{"compound": "senarmontite (diantimony trioxide)", "method": "r2SCAN+rVV10", "heat of formation [eV per atom]": -1.4, "experiment": "formation enthalpy = -711.3 kJ/mol (cubic, 298 K)"}
{"compound": "Dy6NiCl10", "space_group": "P-1", "method": "r2SCAN+rVV10", "heat of formation [eV per atom]": -2.2}
{"compound": "Zr2Rh4Pd2B", "space_group": "I4/mmm", "method": "r²SCAN", "heat of formation [eV per atom]": -0.8}
{"compound": "Cu3Ag4", "space_group": "I4/mmm", "method": "r²SCAN", "heat of formation [eV per atom]": 0.1}
{"compound": "CsRb(SeH)2", "space_group": "Pm", "method": "r2SCAN+rVV10", "heat of formation [eV per atom]": -0.8}
{"compound": "CsTl2Br2Cl", "space_group": "I4/mmm", "method": "r2SCAN+rVV10", "heat of formation [eV per atom]": -1.4}
{"compound": "La3SnO6", "space_group": "Cmc2_1", "method": "r²SCAN", "heat of formation [eV per atom]": -3.1}
{"compound": "Zr2NiAl3", "space_group": "R-3m", "method": "r²SCAN", "heat of formation [eV per atom]": -0.6}
{"compound": "In5GaS7", "space_group": "P2_1/m", "method": "r²SCAN", "heat of formation [eV per atom]": -0.7}
{"compound": "Rb2Al2As2O7", "space_group": "P-3m1", "method": "r²SCAN", "heat of formation [eV per atom]": -2.3}
{"compound": "RbCu4F8", "space_group": "C2/m", "method": "r²SCAN", "heat of formation [eV per atom]": -1.9}
{"compound": "Co3Sn2Se2", "space_group": "R-3m", "method": "r²SCAN", "heat of formation [eV per atom]": -0.1}
{"compound": "WNi9In2", "space_group": "P4/mmm", "method": "r²SCAN", "heat of formation [eV per atom]": -0.1}
{"compound": "K3Ag2Zr4F23", "space_group": "P2_1/c", "method": "r²SCAN", "heat of formation [eV per atom]": -3.4}
{"compound": "SrMg8Ga4", "space_group": "I4/mmm", "method": "r²SCAN", "heat of formation [eV per atom]": -0.2}
{"compound": "PrAlGe", "space_group": "I4_1md", "method": "r²SCAN", "heat of formation [eV per atom]": -0.8}
{"compound": "PbZrV2O8", "space_group": "P-3m1", "method": "r²SCAN", "heat of formation [eV per atom]": -2.6}
{"compound": "Cs3Ca(AsO4)2", "space_group": "C2/m", "method": "r²SCAN", "heat of formation [eV per atom]": -1.9}
{"compound": "TiPtGa", "space_group": "Cm", "method": "r²SCAN", "heat of formation [eV per atom]": -0.9}
{"compound": "K4Pu3TiSe8", "space_group": "R-3m", "method": "r2SCAN+rVV10", "heat of formation [eV per atom]": -1.7}
{"compound": "K2EuIrO6", "space_group": "Fm-3m", "method": "r²SCAN", "heat of formation [eV per atom]": -1.7}
{"compound": "CoNi15Ge4", "space_group": "P4/mmm", "method": "r²SCAN", "heat of formation [eV per atom]": -0.2}
{"compound": "Ca2GeSe4", "space_group": "Pnma", "method": "r2SCAN+rVV10", "heat of formation [eV per atom]": -1.4}
{"compound": "Ba7H12At2", "space_group": "P-6", "method": "r²SCAN", "heat of formation [eV per atom]": -0.8}
{"compound": "Ca2EuAsCl3", "space_group": "P4/mmm", "method": "r2SCAN+rVV10", "heat of formation [eV per atom]": -2.3}
{"compound": "CsK3U2Te6", "space_group": "C2/m", "method": "r2SCAN+rVV10", "heat of formation [eV per atom]": -1.2}
{"compound": "Zr2TaRu", "space_group": "Imm2", "method": "r²SCAN", "heat of formation [eV per atom]": -0.3}
{"compound": "Sc3Hf", "space_group": "Pmm2", "method": "r²SCAN", "heat of formation [eV per atom]": 0.0}
{"compound": "Ca2Pd3CuAs4", "space_group": "P-4m2", "method": "r²SCAN", "heat of formation [eV per atom]": -0.7}
{"compound": "MgAg2Au2", "space_group": "C2/m", "method": "r²SCAN", "heat of formation [eV per atom]": -0.3}
{"compound": "HfFe3Ge2", "space_group": "P63/mmc", "method": "r²SCAN", "heat of formation [eV per atom]": -0.2}
{"compound": "Y2NiAg", "space_group": "P4/mmm", "method": "r²SCAN", "heat of formation [eV per atom]": -0.3}